Computed values

| compound | space group | theory | remark | result |
|---|---|---|---|---|
| CoMnV$_{4}$O$_{12}$ | C2 | r2SCAN+U | - | net magnetic moment μ 0.4 Bohr magnetons per atom |
| CaMgTe2 | R-3m | HSE06 | - | calculated energy gap 2.4 eV |
| Na6(PO4)2·H2O | C2/c | HSE06 | - | calculated E$_{g}$ (direct) 6.57 eV |
| Ni$_{4}$Ir | I4/m | r²SCAN | - | net magnetic moment μ 0.8 Bohr magnetons per atom |
| Ba$_{4}$Nd$_{4}$Cu$_{4}$MnTi$_{3}$O$_{22}$ | P4mm | r2SCAN+U | 4f levels left out | calculated energy gap 1.1 eV |
| TiAu$_{2}$ | I4/mmm | r²SCAN | - | calculated energy gap 0.0 eV |
| RuSi4P4 | P1 | r2SCAN, Reuss's bound at 300 K | - | bulk modulus (Reuss bound) at 300 K calculated with r²SCAN 124.9 GPa |
| (311) ReCo$_{2}$ surface | Fd$\bar{3}$m | r²SCAN | - | workfunction 4.8 eV |